Computed values

| Formula | Symmetry | Method | Result |
|---|---|---|---|
| Hg1 K1 P1 S4 | P21/m, #11 | r²SCAN+rVV10 | EFG tensor eigenvalue Vzz for Hg -28.7 ×10²¹ V/m²; Hg-site field-gradient asymmetry parameter 0.68 |
| Ba2 Ir1 Pt3 Sn4 | P-4m2, #115 | DFT (r2SCAN) | EFG tensor eigenvalue Vzz for Ir 1.93 ×10²¹ V/m²; Ir-site field-gradient asymmetry parameter 0.00 |
| Al1 Au2 Ti5 | I4/mmm, #139 | DFT (r2SCAN) | EFG tensor eigenvalue Vzz for Au -19.6 ×10²¹ V/m²; Au-site field-gradient asymmetry parameter 0.00; magnitude of the Au quadrupole coupling constant 259 MHz; Au NQR frequency ν_NQR (highest line) 130 MHz |
| Fe1 Ir1 Ni1 W1 | I-4m2, #119 | DFT (r2SCAN) | EFG tensor eigenvalue Vzz for W 0.73 ×10²¹ V/m² |
| Ag1 Pt2 Y1 | P4/mmm, #123 | DFT (r2SCAN) | EFG tensor eigenvalue Vzz for Pt 16.8 ×10²¹ V/m²; Pt-site field-gradient asymmetry parameter 0.83 |
| Au1 Ga3 Ni4 | P4/mmm, #123 | DFT (r2SCAN) | EFG tensor eigenvalue Vzz for Au -9.57 ×10²¹ V/m²; Au-site field-gradient asymmetry parameter 0.00 |
| Au2 La4 N1 | Cmce, #64 | DFT (r2SCAN) | EFG tensor eigenvalue Vzz for Au -25.9 ×10²¹ V/m²; Au-site field-gradient asymmetry parameter 0.76; magnitude of the Au quadrupole coupling constant 343 MHz; Au NQR frequency ν_NQR (highest line) 187 MHz |
| As1 Au1 Sc4 Se2 | P2/m, #10 | DFT (r2SCAN) | EFG tensor eigenvalue Vzz for Au -17.4 ×10²¹ V/m²; Au-site field-gradient asymmetry parameter 0.85; magnitude of the Au quadrupole coupling constant 230 MHz; Au NQR frequency ν_NQR (highest line) 128 MHz |
| Ir1 Ni2 Se6 | C2/m, #12 | r²SCAN+rVV10 | EFG tensor eigenvalue Vzz for Ir 11.2 ×10²¹ V/m²; Ir-site field-gradient asymmetry parameter 0.17 |
| Ba1 Ca1 Hg1 P2 | Cmc21, #36 | r²SCAN+rVV10 | EFG tensor eigenvalue Vzz for Hg 16.9 ×10²¹ V/m²; Hg-site field-gradient asymmetry parameter 0.67; magnitude of the Hg quadrupole coupling constant 158 MHz; Hg NQR frequency ν_NQR (highest line) 84.6 MHz |
| Eu5 Pt2 | C2/c, #15 | DFT (r2SCAN) | EFG tensor eigenvalue Vzz for Pt 8.91 ×10²¹ V/m²; Pt-site field-gradient asymmetry parameter 0.76 |
| Ag3 Cl2 F6 Os1 | C2/m, #12 | DFT (r2SCAN) | EFG tensor eigenvalue Vzz for Os 5.05 ×10²¹ V/m²; Os-site field-gradient asymmetry parameter 0.89; magnitude of the Os quadrupole coupling constant 105 MHz; Os NQR frequency ν_NQR (highest line) 59.1 MHz |
| Cl5 Co1 Hg1 Tl1 | C2/c, #15 | r²SCAN+U+rVV10 | EFG tensor eigenvalue Vzz for Hg -23.4 ×10²¹ V/m²; Hg-site field-gradient asymmetry parameter 0.21; magnitude of the Hg quadrupole coupling constant 219 MHz; Hg NQR frequency ν_NQR (highest line) 110 MHz |
| Sr3HgPtO6 | R-3c | DFT (r2SCAN) | EFG tensor eigenvalue Vzz for Hg -20.3 ×10²¹ V/m²; Hg-site field-gradient asymmetry parameter 0.00 |
| Pd6 Pt2 V3 | P-1, #2 | DFT (r2SCAN) | EFG tensor eigenvalue Vzz for Pt 5.87 ×10²¹ V/m²; Pt-site field-gradient asymmetry parameter 0.50 |
| Ir2 La7 Te2 | Imm2, #44 | DFT (r2SCAN) | EFG tensor eigenvalue Vzz for Ir 24.8 ×10²¹ V/m²; Ir-site field-gradient asymmetry parameter 0.57; magnitude of the Ir quadrupole coupling constant 489 MHz; Ir NQR frequency ν_NQR (highest line) 258 MHz |
| Cu1 Pt4 Y1 | F-43m, #216 | DFT (r2SCAN) | EFG tensor eigenvalue Vzz for Pt -19.8 ×10²¹ V/m²; Pt-site field-gradient asymmetry parameter 0.00 |
| 6H-perovskite Ba3LaIr2O9 | - | DFT (r2SCAN) | EFG tensor eigenvalue Vzz for Ir 31.2 ×10²¹ V/m²; Ir-site field-gradient asymmetry parameter 0.12 |
| Mn1 S2 Te1 | P2/m, #10 | r²SCAN+rVV10 | EFG tensor eigenvalue Vzz for Te -58.4 ×10²¹ V/m²; Te-site field-gradient asymmetry parameter 0.25 |
| Ti2IrCu | Cmcm | DFT (r2SCAN) | EFG tensor eigenvalue Vzz for Ir -4.80 ×10²¹ V/m²; Ir-site field-gradient asymmetry parameter 0.15 |
| Hf2 Ir1 Rh5 | Pbam, #55 | DFT (r2SCAN) | EFG tensor eigenvalue Vzz for Hf 1.45 ×10²¹ V/m²; Hf-site field-gradient asymmetry parameter 0.14; magnitude of the Hf quadrupole coupling constant 118 MHz; Hf NQR frequency ν_NQR (highest line) 25.3 MHz; EFG tensor eigenvalue Vzz for Ir -7.25 ×10²¹ V/m²; Ir-site field-gradient asymmetry parameter 0.09 |
| Hg3SiSe2F6 | P-3m1 | r²SCAN+rVV10 | EFG tensor eigenvalue Vzz for Hg -63.5 ×10²¹ V/m²; Hg-site field-gradient asymmetry parameter 0.30; magnitude of the Hg quadrupole coupling constant 595 MHz; Hg NQR frequency ν_NQR (highest line) 302 MHz; EFG tensor eigenvalue Vzz for Si 0.20 ×10²¹ V/m² |
| Ni1 Pt2 Sc4 | R-3m, #166 | DFT (r2SCAN) | EFG tensor eigenvalue Vzz for Pt 1.26 ×10²¹ V/m²; Pt-site field-gradient asymmetry parameter 0.00 |
| As2 La4 Sb1 | Cmcm, #63 | r²SCAN+rVV10 | EFG tensor eigenvalue Vzz for Sb 9.62 ×10²¹ V/m²; Sb-site field-gradient asymmetry parameter 0.84; magnitude of the Sb quadrupole coupling constant 126 MHz; Sb NQR frequency ν_NQR (highest line) 34.3 MHz; EFG tensor eigenvalue Vzz for As -1.33 ×10²¹ V/m²; As-site field-gradient asymmetry parameter 0.80 |